Computed values

Q: What does rev-vdW-DF2 give for trigonal Mo2STe3 [P3m1] (+2% (0001) biaxial strain, out-of-plane dimension fixed)?
A: The computed E_g is 0.0 eV.

Q: What does HSE06@PBE give for trigonal Ga5AlAs6 [P3m1]?
A: The computed E_g is 1.4 eV.

Q: What does HSE06@PBE give for rhombohedral PbZnSeTe [R3m]?
A: The computed E_g is 1.0 eV.

Q: What does GW (G0W0 from PBE) give for monoclinic Ga2Al4PAs5 [Cm]?
A: The computed E_g is 1.8 eV.

Task: estimate the PBE0@PBE result for orthorhombic BeCl2 [Ibam] (at the lattice parameters of BeBr2).
Answer: computed E_g 8.3 eV

Q: What does LDA give for monoclinic CrTi2HfN4 [P2/m] ((001)-plane biaxial strain: +1.6%)?
A: The computed E_g is 0.0 eV.

Task: estimate the RPBE result for monoclinic Ni3Ag2CuSn2 [Pm] (+1.5% (010) biaxial strain, out-of-plane dimension fixed).
Answer: computed E_g 0.0 eV

Task: estimate the PBE0@PBE result for tetragonal CdP2 [I4122] (+3% [110]/[001] shear strain).
Answer: computed E_g 1.9 eV
Measurements on unstrained CdP2 (phase not stated) find a band gap of 2.02 eV.

Task: estimate the rev-vdW-DF2 result for trigonal ZrPtS2Se2 [P-3m1] (at the lattice parameters of TiPtS2Se2).
Answer: computed E_g 0.0 eV

Q: What does LDA give for monoclinic In2Ga3Al3N8 [Pm] ((100)-plane biaxial strain: +1%)?
A: The computed E_g is 1.6 eV.

Task: estimate the GW (G0W0 from LDA) result for orthorhombic SnSiO4 [Cmmm] (-0.5% strain applied along the [100] axis).
Answer: computed E_g 3.9 eV

Task: estimate the HSE06@PBE result for type-VIII clathrate Si (+3.6% [001] uniaxial strain, lateral dimensions fixed).
Answer: computed E_g 1.7 eV
Experimentally, unstrained Si (phase not stated) has a band gap of 1.17 eV (near 0 K).